DFT results

* CuZnTaSe4 in I222: vdW-DF-cx calculated band gap of a free layer 1.85 eV
* trigonal LiPdRuF6 in P312: r2SCAN+rVV10 density 5.15 g/cm³, energy above competing phases 62 meV/atom, cohesive energy 4.04 eV/atom
* cubic He2MnMoF6 in Fm-3m: r2SCAN volume 13.3 Å³ per atom
* monoclinic Pb3HgBr6 in P2_1/m: r2SCAN+rVV10 density 6.92 g/cm³, energy above competing phases 40 meV/atom
* LiOsO3 in Im-3: PET-OMat, harmonic, on a structure that the potential relaxed and DFT didn't lowest optical phonon at Γ (negative if imaginary) by a learned potential -136 cm⁻¹, highest phonon at Γ without the LO shift by a learned potential 681 cm⁻¹, lowest phonon among the waves that double the cell (negative if imaginary) by a learned potential -134 cm⁻¹, most imaginary phonon (negative, or 0 if there is none) by a learned potential -136 cm⁻¹, top of the phonon spectrum by a learned potential 687 cm⁻¹
* rhombohedral LaAlH6 in R-3m: r2SCAN+rVV10 volume 9.6 Å³ per atom
* orthorhombic ScIr3Si2 in Imma, nonmagnetic calculation: r2SCAN density 12.08 g/cm³, cohesive energy 6.71 eV/atom, states at Fermi level 0.25 per eV per atom
* tetragonal ZrTiAg in I4mm: r2SCAN bulk modulus 113 GPa
* CsK(ClO4)2 in R-3m: HSE06 formation energy -0.64 eV per atom
* rhombohedral Ag2HgF12 in R-3: PBE magnetic moment 0.00 μB per atom
* cubic HgTl in Pm-3m: r2SCAN magnetic moment 0.00 μB per atom
* monoclinic RbCuMn3S4 in P2/m: r2SCAN magnetic moment 0.00 μB per atom
* hexagonal YbI2 in P6_3mc: r2SCAN+rVV10 magnetic moment 0.00 μB per atom
* cubic TaRu3B in Pm-3m: PBE calculated band gap 0.00 eV
* trigonal HgB2C8N8 in P-3m1: r2SCAN+rVV10 density 2.31 g/cm³, energy above competing phases 680 meV/atom, cohesive energy 5.60 eV/atom
* rhombohedral SrBiCrTcO6 in R3: r2SCAN+U formation energy -2.17 eV per atom
* rhombohedral NbMnNiBe3 in R3m: r2SCAN largest atomic moment 2.90 μB, magnetisation 0.36 T, size of the spin polarisation at Fermi level 98 %, lead of parallel spins over the best other order 75 meV per magnetic atom
* K3Fe4S8 in C2: r2SCAN volume 26.2 Å³ per atom
* CdI2-type PtO2: r2SCAN+D4 density 10.84 g/cm³, energy above competing phases 64 meV/atom; vs experiment: density = 10.2 g/cm³
* hexagonal BaAuP in P6_3/mmc: r2SCAN+rVV10 density 7.98 g/cm³, energy above competing phases -94 meV/atom, cohesive energy 4.23 eV/atom, states at Fermi level 0.08 per eV per atom
* CsFeRuAs2 in Pmma: r2SCAN magnetic moment 0.00 μB per atom
* orthorhombic KCuMnSe2 in Cccm: PBE volume 23.0 Å³ per atom
* KIF3 in P42/mmc: PBE magnetic moment 0.00 μB per atom
* trigonal BaRu2O6 in P-31m: a test of r2SCAN's magnetic order (no splitting calculated) mean altermagnetic splitting in HSE06 0.000 eV